When orthorhombic AgLiTa2S6 (space group #65) (external pressure of 4.5 GPa) is calculated with r²SCAN, the unit-cell parameter a is 9.003 Å, the unit-cell edge length b is 9.018 Å, the length of lattice vector c is 4.711 Å, the crystallographic density D_x is 5.810 g/cc, the mean nearest-neighbour distance is 2.454 Å and the shortest center-to-vertex distance in the Ta coordination polyhedron is 2.355 Å.
We ran PBE+D3(BJ) on WS2 (space group P63/mmc) (-1.5% biaxial strain in the (0001) plane) and found that its unit-cell parameter a is 3.107 Å, its length of lattice vector c is 12.20 Å, its crystallographic density D_x is 8.075 g/cc, its mean nearest-neighbour distance is 2.398 Å, its shortest center-to-vertex distance in the S coordination polyhedron is 2.398 Å and its largest S–ligand distance in the first coordination shell is 2.398 Å. Measurements on unstrained WS2 (2H, P63/mmc) find a = 3.154 Å and a density of 7.75 g/cm³.
We ran GGA-PBE on hcp Sc (space group #194) and found that its unit-cell parameter a is 3.320 Å, its length of lattice vector c is 5.164 Å, its crystallographic density D_x is 3.029 g/cc, its mean nearest-neighbour distance is 3.216 Å, its shortest center-to-vertex distance in the Sc coordination polyhedron is 3.216 Å and its largest Sc–ligand distance in the first coordination shell is 3.320 Å. In experiments on it, a = 3.31 Å (hexagonal) and the density is 2.989 g/cm³ (α, 273 K).
We ran rev-vdW-DF2 on FeWS3Se (space group P3m1) (at 0.5 GPa) and found that its unit-cell parameter a is 3.219 Å, its length of lattice vector c is 11.64 Å, its crystallographic density D_x is 6.593 g/cc, its mean nearest-neighbour distance is 2.369 Å, its shortest center-to-vertex distance in the Fe coordination polyhedron is 2.269 Å and its largest Fe–ligand distance in the first coordination shell is 2.270 Å.
When orthorhombic Nd2Ni7Si4 (space group #31) is calculated with GGA-PBE, the unit-cell parameter a is 3.818 Å, the unit-cell edge length b is 9.233 Å and the length of lattice vector c is 10.66 Å.
When WC-type MoP (external pressure of 10 GPa) is calculated with GGA-PBE, the unit-cell parameter a is 3.185 Å, the length of lattice vector c is 3.167 Å, the crystallographic density D_x is 7.578 g/cc and the mean nearest-neighbour distance is 2.426 Å. Experiment gives MoP (P-6m2) at ambient pressure a density of 7.2 g/cm³ (X-ray). Experiment gives MoP (hP2, P-6m2) at ambient pressure a = 3.23 Å.
When Ge5Si3 (space group P3m1) (+0.5% biaxial strain in the (0001) plane) is calculated with GGA-PBE, the unit-cell parameter a is 3.998 Å, the length of lattice vector c is 13.03 Å, the crystallographic density D_x is 4.119 g/cc, the mean nearest-neighbour distance is 2.429 Å, the shortest center-to-vertex distance in the Si coordination polyhedron is 2.416 Å and the largest Si–ligand distance in the first coordination shell is 2.442 Å.
We ran GGA-PBE on rhombohedral NaBiH6 (space group #148) (ε_biax = +1.5% in the (0001) plane) (remark: doubtful) and found that its unit-cell parameter a is 5.161 Å and its length of lattice vector c is 14.74 Å.
We ran GGA-PBEsol on orthorhombic InAlPAs (space group #25) (ε_biax = -3% in the (001) plane) and found that its unit-cell parameter a is 3.946 Å, its unit-cell edge length b is 3.972 Å, its length of lattice vector c is 5.956 Å, its crystallographic density D_x is 4.406 g/cc, its mean nearest-neighbour distance is 2.427 Å and its shortest center-to-vertex distance in the P coordination polyhedron is 2.375 Å.
When trigonal Al2GaNP2 (space group #156) is calculated with GGA-PBEsol, the unit-cell parameter a is 3.643 Å, the length of lattice vector c is 8.969 Å, the crystallographic density D_x is 3.216 g/cc and the mean nearest-neighbour distance is 2.138 Å.
We ran r²SCAN+D3(BJ) on trigonal Cd2ZnCl6 (space group #164) and found that its unit-cell parameter a is 3.725 Å, its length of lattice vector c is 17.50 Å, its crystallographic density D_x is 3.970 g/cc, its mean nearest-neighbour distance is 2.583 Å, its shortest center-to-vertex distance in the Cl coordination polyhedron is 2.507 Å and its largest Cl–ligand distance in the first coordination shell is 2.621 Å.
When Fe3Co2 (space group C2/m) (+2% biaxial strain in the (010) plane) is calculated with GGA-PBE, the unit-cell parameter a is 9.164 Å, the unit-cell edge length b is 2.775 Å, the length of lattice vector c is 6.473 Å, the crystallographic density D_x is 8.097 g/cc, the mean nearest-neighbour distance is 2.466 Å and the shortest center-to-vertex distance in the Co coordination polyhedron is 2.465 Å.